crystal  symmetry  case  method  remark  lowest optical phonon at the zone centre (negative if imaginary) [cm⁻¹]
Pb3Sn2HgSe6  C2/m  -  r²SCAN  -  -34.76
ScCr5  C2/m  -  PBEsol  -  147.3
TaMoCo5Cu  P4/mmm  -  PBEsol  -  141.0
FeCoNi6  P4/mmm  -  PET-OMat-S (machine-learned potential)  -  141.7
Cd2Hg3ZnS6  P3m1  -  PBEsol  -  18.27
Si2H2Cl4  P21/c  at p = 2 GPa  r2SCAN+D3(BJ)  -  46.57
Pb2Hg3SeTe4  I4mm  -  MACE-MPA-0 (machine-learned potential)  -  -44.36
Mg4AuCu2Al  C2/m  -  HSE06  doubtful  51.19
In4Ga2Te3Se3  P3m1  -  PET-MAD-S 1.6+D3(BJ) (machine-learned potential)  -  14.39
SrPdSb  P63/mmc  -  PET-OMat-S (machine-learned potential)  -  47.19
FePt6In  P4/mmm  -  PET-OMat-S (machine-learned potential)  -  70.14
CoAg  P21/m  -  HISS  doubtful: it relaxed to a cell whose proportions differ from the given one's by over 8%  68.69
GeSn3S7Se  R3m  -  MACE-MPA-0 (machine-learned potential)  -  62.22